Computed values

crystal & space group & system & functional & remark & result \\
\hline
tetragonal Hf₄Pd₂AgAu₅ & I4mm, no. 107 & - & MACE-MPA-0 (machine-learned potential) & - & bulk modulus 164 GPa \\
tetragonal MgBeSnPbAs₄ & I4̄, no. 82 & - & DFT-PBEsol & - & volume 25.2 Å³ per atom \\
trigonal InSnSb & P3m1, no. 156 & - & DFT-PBEsol & - & volume 28.5 Å³ per atom \\
Pb3CdSSe3 & Imm2 & sheet, 2 layers & optB86b-vdW & doubtful & electron affinity 3.88 eV \\
monoclinic Al₈PNAs₂Bi₂Sb₂ & Pm, no. 6 & - & PBEsol0 & doubtful: it includes the strain energy of another functional's geometry & energy of mixing from Al4PAsBiSb and Al4NAsBiSb in the Pm structure 61.33 meV/atom \\
rhombohedral Hf₄TiV₂N₇ & R3m, no. 160 & substitutional niobium on the hafnium site (Nb_Hf) (site 4 of 4), doped with 25% niobium & DFT-PBEsol & not the ground state; doubtful & density of states within about 0.4 eV of the Fermi level 0.490 states/eV per atom \\
tetragonal ordered Hf₀.₅Zr₁.₅Au(1 1 0) surface & P4mm, no. 99 & t_film = 9.2 Å & DFT-HSE06 & doubtful: it includes the strain energy of another functional's geometry & surface energy 1.96 J/m² \\
rhombohedral Ag₅Al₃(112̄0) surface & R3m, no. 160 & t_film = 5.8 Å & r²SCAN+D3(BJ)-ATM & - & work function 4.11 eV \\
monoclinic Co₆Ga₂Al₄ZnIn & C2/m, no. 12 & - & DFT-r2SCAN & - & formation energy -0.21 eV per atom \\
tetragonal In₃Sn(1 0 0) surface & I4/mmm, no. 139 & t_film = 9.4 Å & DFT-r2SCAN & - & surface energy 0.40 J/m² \\
monoclinic ScIn₂GaN₄ & C2/m, no. 12 & substitutional aluminum on the gallium site (Al_Ga), 1/6 substitution & DFT-r2SCAN & - & calculated widest gap near the Fermi level 1.438 eV; calculated gap between filled and empty levels 1.438 eV \\
HfSHBr & - & Ta substituting for Hf in a sheet, 1 in 9 & DFT-PBEsol & doubtful & work function 4.71 eV \\
tetragonal Pd₄Ag₅(0 0 1) surface & I4/mmm, no. 139 & t_film = 4.0 Å & DFT-r2SCAN & - & surface energy 1.36 J/m² \\
orthorhombic Ru₃Co₃Rh₂ & Pmm2, no. 25 & - & BEEF-vdW & doubtful: it includes the strain energy of another functional's geometry & energy of mixing from Ru3Rh5 and Ru3Co5 in the Pmm2 structure 7.895 meV/atom \\
Fe4ZnGa & C2/m & (010) surface, 4.0 Å film & PBEsol+DMFT & - & largest lasting moment of a d shell in the paramagnet 2.319 μB; largest instantaneous moment of a d shell 2.623 μB \\
cubic Au₂Al(1 1 0) surface & Fm3̄m, no. 225 & t_film = 12.7 Å & DFT-HSE06 & doubtful: it includes the strain energy of another functional's geometry & surface energy 0.88 J/m² \\
orthorhombic Sr₃Pd₄Sb₄ & Pmmm, no. 47 & neutral native strontium interstitial (Srᵢ), calculated in a cell of 33 atoms & DFT-HSE06 & - & density of states within about 0.4 eV of the Fermi level 0.232 states/eV per atom \\
monoclinic Ge₂SnF₈ & C2/m, no. 12 & atomically thin sheet, 2 ML & vdW-DF3-opt2 & - & ionization potential 7.31 eV \\
monoclinic GeSi₁₂C₃ & Cm, no. 8 & substitutional aluminum on the carbon site (Al_C) (site 1 of 3), 1/6 substitution & DFT-PBEsol & - & substitution energy -0.01 eV \\
monoclinic Ge₆S₃Se₂Te & Cm, no. 8 & neutral sulfur on the selenium site (S_Se) (site 2 of 2), 36-atom supercell, referenced to the pure elements & PET-MAD-S 1.6 (machine-learned potential) & doubtful: it relaxed to a cell whose proportions differ from the given one's by over 8% & formation energy -0.07 eV \\
Ba3AuAg3 & - & (100) film, about 11 Å thick (on the ordered crystal's own axes), with Zn for the outermost Ag & DFT-PBEsol & - & mean distance to the nearest neighbour 2.978 Å; height between the outermost atoms 9.722 Å; distance from a replaced site to the nearest atom of the rest of the film 2.575 Å \\
tetragonal Cs₂La₂Bi₂Se & I4/mmm, no. 139 & - & PET-OMat-S (machine-learned potential) & - & volume 46.9 Å³ per atom \\
anti-ThCr2Si2-type La₂BiO₂ & - & substitutional ruthenium on the bismuth site (Ru_Bi), 1/5 substitution & DFT-r2SCAN & - & lattice constant a 4.078 Å; lattice constant c 14.23 Å; mean distance from the doped site to its 20 nearest neighbours 3.855 Å; change in volume per atom 0.035 % \\
Si2N2O & Cmc21 & Mn substituting for Si, 1 in 16 & HISS & - & calculated widest gap near the Fermi level 2.993 eV; calculated gap between filled and empty levels 2.993 eV; net spin moment of the cell 3 μB; largest spin moment on one atom 2.658 μB \\